Simulation summary

* solid Cu2(C6H6F9O3P)4(O2CCF3)2 (C6H6F9O3P has SMILES FC(F)(F)COP(OCC(F)(F)F)OCC(F)(F)F), molecular crystal, P21/c, Z = 2 (primitive cell), ordered model of the disordered structure: r2SCAN-D4//rev-vdW-DF2 (remark: the same calculation in rev-vdW-DF2 missed its lab check on differences between like compounds; melting and decomposition are ignored; this method overstates metal-organics' vapor pressures, on average over tenfold; a very soft mode may overstate the entropy and pressure) common logarithm of the equilibrium vapor pressure in Pa at 25 °C -8.5, common logarithm of the equilibrium vapor pressure in Pa at 150 °C 0.4, common logarithm of the equilibrium vapor pressure in Pa at 200 °C 2.7, common logarithm of the equilibrium vapor pressure in Pa at 250 °C 4.6, equilibrium sublimation temperature at p = 1 Torr 460 K
* solid Pd(C11H5F6N2)(acac) (C11H5F6N2 has SMILES FC(F)(F)c1cc(C(F)(F)F)c(-c2ccccn2)[n-]1), molecular crystal, space group P-1, Z = 2 in the primitive cell: PBE0-D4//rev-vdW-DF2 (remark: the same calculation in rev-vdW-DF2 missed its lab check on differences between like compounds; melting and decomposition are ignored; this method overstates metal-organics' vapor pressures, on average over tenfold) common logarithm of the equilibrium vapor pressure in Pa at 25 °C -6.4, common logarithm of the equilibrium vapor pressure in Pa at 150 °C 0.7, common logarithm of the equilibrium vapor pressure in Pa at 200 °C 2.5, common logarithm of the equilibrium vapor pressure in Pa at 250 °C 3.9, equilibrium sublimation temperature at p = 1 Torr 462 K
* solid Pd(C10H5F7NO)2 (C10H5F7NO has SMILES [O-]C(=Cc1ccccn1)C(F)(F)C(F)(F)C(F)(F)F), molecular crystal, space group P21/c, 2 formula units per primitive cell: PBE0-D4//rev-vdW-DF2 (remark: the same calculation in rev-vdW-DF2 missed its lab check on differences between like compounds; melting and decomposition are ignored; this method overstates metal-organics' vapor pressures, on average over tenfold; a very soft mode may overstate the entropy and pressure) common logarithm of the equilibrium vapor pressure in Pa at 25 °C -6.8, common logarithm of the equilibrium vapor pressure in Pa at 175 °C 1.7, common logarithm of the equilibrium vapor pressure in Pa at 225 °C 3.4, common logarithm of the equilibrium vapor pressure in Pa at 275 °C 4.8, equilibrium sublimation temperature at p = 1 Torr 459 K
* crystalline BeCl2, framework solid, SG I41/acd, 16 f.u. per primitive cell: r2SCAN-D4//rev-vdW-DF2 (remark: the same calculation in rev-vdW-DF2 missed its lab check on differences between like compounds; melting and decomposition are ignored) common logarithm of the equilibrium vapor pressure in Pa at 25 °C -8.5, common logarithm of the equilibrium vapor pressure in Pa at 250 °C 1.3, common logarithm of the equilibrium vapor pressure in Pa at 300 °C 2.5, common logarithm of the equilibrium vapor pressure in Pa at 350 °C 3.5, equilibrium sublimation temperature at p = 1 Torr 555 K
* solid Fe(C14H14O) (C14H14O has SMILES CC(CC([O-])=C1C=CC=C1)c1cc[cH-]c1), crystallizing as discrete molecules in P212121, with Z = 4 for the primitive cell: rev-vdW-DF2 (remark: this method missed its lab check on differences between like compounds; melting and decomposition are ignored; this method overstates metal-organics' vapor pressures, on average over tenfold; this functional's sublimation energies depend on the pseudopotentials) common logarithm of the equilibrium vapor pressure in Pa at 25 °C -2.8, common logarithm of the equilibrium vapor pressure in Pa at 75 °C 0.0, common logarithm of the equilibrium vapor pressure in Pa at 125 °C 2.0, common logarithm of the equilibrium vapor pressure in Pa at 175 °C 3.5, equilibrium sublimation temperature at p = 1 Torr 402 K
* solid Mg(C9H15BN)2 (C9H15BN has SMILES CC1=CB(N(C)C)C=C(C)[CH-]1), molecular crystal, space group P21/c, 2 formula units per primitive cell: r2SCAN-D4//rev-vdW-DF2 (remark: the same calculation in rev-vdW-DF2 missed its lab check on differences between like compounds; melting and decomposition are ignored; this method overstates metal-organics' vapor pressures, on average over tenfold; a very soft mode may overstate the entropy and pressure) common logarithm of the equilibrium vapor pressure in Pa at 25 °C -1.2, common logarithm of the equilibrium vapor pressure in Pa at 100 °C 2.7, common logarithm of the equilibrium vapor pressure in Pa at 150 °C 4.5, common logarithm of the equilibrium vapor pressure in Pa at 200 °C 5.9, equilibrium sublimation temperature at p = 1 Torr 361 K
* solid C10H20ClN2Sb (SMILES CC(C)(C)[N]1C=C[N](C(C)(C)C)[Sb]1[Cl]), molecular crystal, orthorhombic, Pbca, Z = 8: rev-vdW-DF2 (remark: this method missed its lab check on differences between like compounds; melting and decomposition are ignored; the crystal's bond lengths may be wrong, to judge by measurements; the molecule's bonding changes as it leaves the crystal; this functional's sublimation energies depend on the pseudopotentials) common logarithm of the equilibrium vapor pressure in Pa at 25 °C -3.4, common logarithm of the equilibrium vapor pressure in Pa at 100 °C 0.5, common logarithm of the equilibrium vapor pressure in Pa at 150 °C 2.3, common logarithm of the equilibrium vapor pressure in Pa at 200 °C 3.7, equilibrium sublimation temperature at p = 1 Torr 417 K
* solid Mg2(C8H11N2)2(tBu)2 (C8H11N2 has SMILES CC(C)N=Cc1ccc[n-]1), molecular crystal, space group P-1, 1 formula unit per primitive cell: rev-vdW-DF2 (remark: this method missed its lab check on differences between like compounds; melting and decomposition are ignored; this method overstates metal-organics' vapor pressures, on average over tenfold; this functional's sublimation energies depend on the pseudopotentials) common logarithm of the equilibrium vapor pressure in Pa at 25 °C -6.0, common logarithm of the equilibrium vapor pressure in Pa at 125 °C 0.1, common logarithm of the equilibrium vapor pressure in Pa at 175 °C 2.1, common logarithm of the equilibrium vapor pressure in Pa at 225 °C 3.7, equilibrium sublimation temperature at p = 1 Torr 449 K
* solid Mn(C4H11NO)(acac)2 (C4H11NO has SMILES CN(C)CCO), molecular crystal, space group P-1, 2 formula units per primitive cell: r2SCAN-D4//rev-vdW-DF2 (remark: the same calculation in rev-vdW-DF2 missed its lab check on differences between like compounds; melting and decomposition are ignored; this method overstates metal-organics' vapor pressures, on average over tenfold) common logarithm of the equilibrium vapor pressure in Pa at 25 °C -6.3, common logarithm of the equilibrium vapor pressure in Pa at 125 °C 0.1, common logarithm of the equilibrium vapor pressure in Pa at 175 °C 2.2, common logarithm of the equilibrium vapor pressure in Pa at 225 °C 3.9, equilibrium sublimation temperature at p = 1 Torr 445 K
* solid Cr(C6H9)(C5H5)(CO)2 (C6H9 has SMILES C1=CCCC[CH-]1), molecular crystal, space group P21/c, Z = 4 in the primitive cell: PBE0-D4//rev-vdW-DF2 (remark: the same calculation in rev-vdW-DF2 missed its lab check on differences between like compounds; melting and decomposition are ignored; this method overstates metal-organics' vapor pressures, on average over tenfold) common logarithm of the equilibrium vapor pressure in Pa at 25 °C 0.9, common logarithm of the equilibrium vapor pressure in Pa at 50 °C 2.1, common logarithm of the equilibrium vapor pressure in Pa at 100 °C 3.9, common logarithm of the equilibrium vapor pressure in Pa at 150 °C 5.3, equilibrium sublimation temperature at p = 1 Torr 325 K
* crystalline Be4(NO3)6O, crystallizing as discrete molecules in P3, with Z = 3 for the primitive cell: r2SCAN-D4//rev-vdW-DF2 (remark: the same calculation in rev-vdW-DF2 missed its lab check on differences between like compounds; melting and decomposition are ignored) common logarithm of the equilibrium vapor pressure in Pa at 25 °C -2.5, common logarithm of the equilibrium vapor pressure in Pa at 75 °C 0.4, common logarithm of the equilibrium vapor pressure in Pa at 125 °C 2.5, common logarithm of the equilibrium vapor pressure in Pa at 175 °C 4.2, equilibrium sublimation temperature at p = 1 Torr 387 K
* solid Cr(C10H14O)(CO)3 (C10H14O has SMILES CCOCCc1ccccc1), molecular crystal, space group P21/c, Z = 4 in the primitive cell: rev-vdW-DF2 (remark: this method missed its lab check on differences between like compounds; melting and decomposition are ignored; this method overstates metal-organics' vapor pressures, on average over tenfold; this functional's sublimation energies depend on the pseudopotentials) common logarithm of the equilibrium vapor pressure in Pa at 25 °C -3.9, common logarithm of the equilibrium vapor pressure in Pa at 100 °C 0.3, common logarithm of the equilibrium vapor pressure in Pa at 150 °C 2.3, common logarithm of the equilibrium vapor pressure in Pa at 200 °C 3.8, equilibrium sublimation temperature at p = 1 Torr 419 K
* solid Fe(C7H5Cl2)(C5H5) (C7H5Cl2 has SMILES ClC(Cl)=C[c-]1cccc1), molecular crystal, space group P21/c, Z = 4 in the primitive cell: rev-vdW-DF2 (remark: this method missed its lab check on differences between like compounds; melting and decomposition are ignored; this method overstates metal-organics' vapor pressures, on average over tenfold; this functional's sublimation energies depend on the pseudopotentials) common logarithm of the equilibrium vapor pressure in Pa at 25 °C -1.0, common logarithm of the equilibrium vapor pressure in Pa at 50 °C 0.4, common logarithm of the equilibrium vapor pressure in Pa at 100 °C 2.6, common logarithm of the equilibrium vapor pressure in Pa at 150 °C 4.2, equilibrium sublimation temperature at p = 1 Torr 361 K
* solid Fe2(C3H6Se2)(CO)6 (C3H6Se2 has SMILES [Se-]CCC[Se-]), molecular crystal, space group P21, 2 formula units per primitive cell, an ordered model of a disordered crystal: r2SCAN-D4//rev-vdW-DF2 (remark: the same calculation in rev-vdW-DF2 missed its lab check on differences between like compounds; melting and decomposition are ignored; this method overstates metal-organics' vapor pressures, on average over tenfold) common logarithm of the equilibrium vapor pressure in Pa at 25 °C -0.1, common logarithm of the equilibrium vapor pressure in Pa at 75 °C 2.3, common logarithm of the equilibrium vapor pressure in Pa at 125 °C 4.2, equilibrium sublimation temperature at p = 1 Torr 343 K
* solid In(C9H19N)(C3HF6O)3 (C9H19N has SMILES CC1(C)CCCC(C)(C)N1, C3HF6O has SMILES [O-]C(C(F)(F)F)C(F)(F)F), molecular crystal, space group P21/c, Z = 4 in the primitive cell: PBE0-D4//rev-vdW-DF2 (remark: the same calculation in rev-vdW-DF2 missed its lab check on differences between like compounds; melting and decomposition are ignored; this method overstates metal-organics' vapor pressures, on average over tenfold; a very soft mode may overstate the entropy and pressure) common logarithm of the equilibrium vapor pressure in Pa at 25 °C 0.0
* crystalline FeRu2(CO)12, molecular crystal, space group Aea2, 4 formula units per primitive cell: r2SCAN-D4//rev-vdW-DF2 (remark: the same calculation in rev-vdW-DF2 missed its lab check on differences between like compounds; melting and decomposition are ignored; this method overstates metal-organics' vapor pressures, on average over tenfold; a very soft mode may overstate the entropy and pressure) common logarithm of the equilibrium vapor pressure in Pa at 0 °C -0.4, common logarithm of the equilibrium vapor pressure in Pa at 25 °C 1.2, common logarithm of the equilibrium vapor pressure in Pa at 50 °C 2.6, common logarithm of the equilibrium vapor pressure in Pa at 100 °C 4.8, equilibrium sublimation temperature at p = 1 Torr 314 K
* solid Mg(C6H8B)2 (C6H8B has SMILES CB1C=C[CH-]C=C1), molecular crystal, space group P21/c, Z = 2 in the primitive cell: r2SCAN-D4//rev-vdW-DF2 (remark: the same calculation in rev-vdW-DF2 missed its lab check on differences between like compounds; melting and decomposition are ignored; this method overstates metal-organics' vapor pressures, on average over tenfold; a very soft mode may overstate the entropy and pressure) common logarithm of the equilibrium vapor pressure in Pa at 25 °C 2.2, common logarithm of the equilibrium vapor pressure in Pa at 75 °C 4.2, common logarithm of the equilibrium vapor pressure in Pa at 125 °C 5.7, equilibrium sublimation temperature at p = 1 Torr 296 K
* solid Nd(C12H22NO2)3 (C12H22NO2 has SMILES CCC(C=C([O-])C(C)(C)C)=NCCOC), molecular crystal, space group P-1, 2 formula units per primitive cell: PBE0-D4//rev-vdW-DF2 (remark: the same calculation in rev-vdW-DF2 missed its lab check on differences between like compounds; melting and decomposition are ignored; this method overstates metal-organics' vapor pressures, on average over tenfold) common logarithm of the equilibrium vapor pressure in Pa at 25 °C -6.0, common logarithm of the equilibrium vapor pressure in Pa at 225 °C 4.3, common logarithm of the equilibrium vapor pressure in Pa at 275 °C 5.6, common logarithm of the equilibrium vapor pressure in Pa at 325 °C 6.8, equilibrium sublimation temperature at p = 1 Torr 436 K
* solid Mn(C10H27Si3)(C9H21Si2) (C10H27Si3 has SMILES C[Si](C)(C)[C-]([Si](C)(C)C)[Si](C)(C)C, C9H21Si2 has SMILES C[Si](C)(C)C=C[CH-][Si](C)(C)C), molecular crystal, space group P-1, Z = 2 in the primitive cell: r2SCAN-D4//rev-vdW-DF2 (remark: the same calculation in rev-vdW-DF2 missed its lab check on differences between like compounds; melting and decomposition are ignored; this method overstates metal-organics' vapor pressures, on average over tenfold) common logarithm of the equilibrium vapor pressure in Pa at 25 °C -2.6, common logarithm of the equilibrium vapor pressure in Pa at 125 °C 2.6, common logarithm of the equilibrium vapor pressure in Pa at 175 °C 4.3, common logarithm of the equilibrium vapor pressure in Pa at 225 °C 5.6, equilibrium sublimation temperature at p = 1 Torr 387 K